First-principles data

- Al2AsP (space group P-4m2), +1.5% uniaxial strain parallel to [001]: PET-OMAD-S (machine-learned potential) energy relative to the unstrained cell 1.116 meV/atom, uniaxial stress, positive in tension 1.104 GPa
- Al3Cu3Ru4 (space group C2/m), under biaxial strain of -1.5% in the (001) plane: PET-OMAD-S (machine-learned potential) energy relative to the unstrained cell 2.473 meV/atom, mean in-plane stress, positive in tension -2.046 GPa
- AlN (space group F-43m), +2.4% uniaxial strain parallel to [111]: MACE-MPA-0 (machine-learned potential) energy relative to the unstrained cell 7.301 meV/atom, uniaxial stress, positive in tension 9.160 GPa
- ZrBr4 (space group P2/c), ε_biax = +3% in the (001) plane, all other strains zero: r²SCAN+D3(BJ) energy relative to the unstrained cell 3.305 meV/atom, mean in-plane stress, positive in tension 0.534 GPa
- Mo4W3 (space group R3m), +0.75% uniaxial strain parallel to [0001]: PET-OMAD-S (machine-learned potential) energy relative to the unstrained cell 0.718 meV/atom, uniaxial stress, positive in tension 1.904 GPa
- CuLi2Sb (space group F-43m), under biaxial strain of -1% in the (001) plane: DFT (PBEsol) energy relative to the unstrained cell 0.839 meV/atom, mean in-plane stress, positive in tension -0.760 GPa
- Mo2WSi6 (space group C222), under biaxial strain of +0.75% in the (010) plane: DFT (PBEsol) energy relative to the unstrained cell 2.328 meV/atom, mean in-plane stress, positive in tension 3.832 GPa
- Al2BiLaO6 (space group I-42m), under biaxial strain of +2.4% in the (001) plane: DFT (PBE) energy relative to the unstrained cell 10.64 meV/atom, mean in-plane stress, positive in tension 6.294 GPa
- ZrHfO4 (space group Pc), under biaxial strain of -1.6% in the (001) plane: PET-OMAD-S (machine-learned potential) energy relative to the unstrained cell 6.673 meV/atom, mean in-plane stress, positive in tension -5.995 GPa
- TiSiO4 (space group Cmmm), +2.4% uniaxial strain parallel to [100]: MACE-MPA-0 (machine-learned potential) energy relative to the unstrained cell 6.551 meV/atom, uniaxial stress, positive in tension 9.269 GPa
- In8P7As (space group R3), -3.6% uniaxial strain parallel to [0001]: PET-MAD-S 1.6 (machine-learned potential) energy relative to the unstrained cell 8.846 meV/atom, uniaxial stress, positive in tension -3.234 GPa
- tetragonal TiCaO3 perovskite, uniaxial [100] strain of +2.25%, laterally clamped: rigid-ion Morse (force field) energy relative to the unstrained cell 5.171 meV/atom, uniaxial stress, positive in tension 6.375 GPa
- Zn2SeTe (space group R3m), -2% uniaxial strain along [0001]: CHGNet 0.3.0 (machine-learned potential) energy relative to the unstrained cell 1.180 meV/atom, uniaxial stress, positive in tension -0.711 GPa
- Al4GaAs5 (space group Imm2), uniaxial [001] strain of +1%, laterally clamped: DFT-LDA energy relative to the unstrained cell 0.740 meV/atom, uniaxial stress, positive in tension 1.116 GPa
- Ba2NF (space group P-3m1), under biaxial strain of +4.5% in the (0001) plane: CHGNet 0.3.0 (machine-learned potential) energy relative to the unstrained cell 19.13 meV/atom, mean in-plane stress, positive in tension 2.763 GPa
- WTe2, two-dimensional (2D) nanosheet, -1.6% in-plane uniaxial strain perpendicular to the shortest lattice vector: r²SCAN+rVV10 energy relative to the unstrained cell 2.889 meV/atom, uniaxial stress, positive in tension -1.587 N/m
- TaNbC2 (space group P-6m2), +0.75% biaxial strain in the (10-10) plane: AM05 (remark: doubtful: it includes the strain energy of another functional's geometry) energy relative to the unstrained cell 1.418 meV/atom
- cubic NbSrO3, -1% uniaxial strain parallel to [001]: PET-OMat-S (machine-learned potential) energy relative to the unstrained cell 1.209 meV/atom, uniaxial stress, positive in tension -2.878 GPa
- GeScSbSe4 (space group I-4m2), -2.4% uniaxial strain parallel to [001]: r2SCAN meta-GGA energy relative to the unstrained cell 5.953 meV/atom, uniaxial stress, positive in tension -3.332 GPa
- Ti2SrBaO6 (space group P4/mmm), under biaxial strain of +3% in the (001) plane: rigid-ion Morse (force field) energy relative to the unstrained cell 14.71 meV/atom, mean in-plane stress, positive in tension 6.049 GPa
- NiCrSb (space group P-62m), ε_biax = +1% in the (0001) plane, all other strains zero: PET-OMat-S (machine-learned potential) energy relative to the unstrained cell 1.878 meV/atom, mean in-plane stress, positive in tension 1.796 GPa
- Zr2PbBaO6 (space group Pmm2), +3% uniaxial strain parallel to [001]: vdW-DF energy relative to the unstrained cell 4.373 meV/atom, uniaxial stress, positive in tension 2.554 GPa
- Al6Co2RhRu3 (space group Cm), under biaxial strain of -3.6% in the (001) plane: DFT (PBE) energy relative to the unstrained cell 47.33 meV/atom, mean in-plane stress, positive in tension -17.44 GPa
- AuAg3 (space group Cmmm), +1.2% shear strain between [010] and [100]: MACE-MPA-0 (machine-learned potential) energy relative to the unstrained cell 0.325 meV/atom, shear stress 0.486 GPa
- hexagonal graphite (C), ε_biax = -2.4% in the (0001) plane, all other strains zero: rev-vdW-DF2 energy relative to the unstrained cell 42.00 meV/atom, mean in-plane stress, positive in tension -33.65 GPa
- half-Heusler BiPdY, uniaxial [110] strain of +3%, laterally clamped: r2SCAN meta-GGA energy relative to the unstrained cell 9.207 meV/atom, uniaxial stress, positive in tension 3.886 GPa
- BN (space group P-6m2), applied [1-100]–[0001] shear of +2.25%: rev-vdW-DF2 energy relative to the unstrained cell 0.086 meV/atom, shear stress 0.139 GPa
- NaHZnSiO4 (space group P212121), ε_biax = +2.25% in the (100) plane, all other strains zero: DFT (PBEsol) energy relative to the unstrained cell 5.426 meV/atom, mean in-plane stress, positive in tension 3.653 GPa
- wurtzite CdS (space group P63mc), -1.2% uniaxial strain along [0001]: PET-OMAD-S (machine-learned potential) energy relative to the unstrained cell 0.709 meV/atom, uniaxial stress, positive in tension -0.762 GPa
- MgSnS2, sheet, +4% uniaxial strain along a shortest lattice vector: PET-OMAD-S (machine-learned potential) energy relative to the unstrained cell 4.016 meV/atom, uniaxial stress, positive in tension 0.943 N/m
- Be3HgCdSe5 (space group Imm2), +2.4% uniaxial strain parallel to [100]: PW91 (remark: doubtful: it includes the strain energy of another functional's geometry) energy relative to the unstrained cell 2.810 meV/atom
- hexagonal Ge2Sb2Te5, applied [0001]–[1-100] shear of +3.6%: rev-vdW-DF2 energy relative to the unstrained cell 4.306 meV/atom, shear stress 1.289 GPa